Computed values

HSE06 hybrid DFT run on Lu6UO12 (R-3) finished: calculated E_g (direct) = 3.66 eV, calculated fundamental gap including spin–orbit effects = 3.48 eV, calculated minimum vertical band gap in the presence of SOC = 3.52 eV
HSE06 hybrid DFT run on KCuPu2Cl8 (P-1) finished: calculated E_g (direct) = 2.76 eV
r2SCAN+U run on usovite-type Ba2CaCoFe2F14 finished: calculated E_g (direct) = 3.02 eV
HSE06 hybrid DFT run on YbP5 (P2_1) finished: calculated E_g (direct) = 0.52 eV
HSE06 hybrid DFT run on C6H8N4O6S2 (C2/c) finished: calculated E_g (direct) = 4.84 eV, calculated fundamental gap including spin–orbit effects = 4.82 eV
HSE06 hybrid DFT run on C6H16Cl2GeP2 (C2/c) finished: calculated E_g (direct) = 4.71 eV, calculated fundamental gap including spin–orbit effects = 4.67 eV
HSE06 hybrid DFT run on CsTlCoCl4 (P2_1/m) finished: calculated E_g (direct) = 4.21 eV, calculated fundamental gap including spin–orbit effects = 4.13 eV
HSE06 hybrid DFT run on Ca3Ga3TaSi2O14 (P321) finished: calculated E_g (direct) = 5.99 eV, calculated fundamental gap including spin–orbit effects = 5.87 eV, calculated minimum vertical band gap in the presence of SOC = 5.97 eV